diamond cubic Si (Fd-3m), F on Si's site, charge +1, F relaxed off the site by GGA-PBEsol (remark: from a small supercell, whose images affect the defect strongly; rough, as an atom is too loosely held to be harmonic) -> stretching force constant between F and Si (the nearest Si among the neighbors of F and of its starting site) 16.2 eV/Å², stretching force constant between F and Si (the 2nd to 4th nearest Si among the neighbors of F and of its starting site) 0.0 eV/Å²